BOH(ads) on Ru(0001); rev-vdW-DF2; closest B(ads)–Ru(surf) contact 2.14 Å; adsorbate B–O bond length 1.35 Å; adsorbate O–H bond length 0.97 Å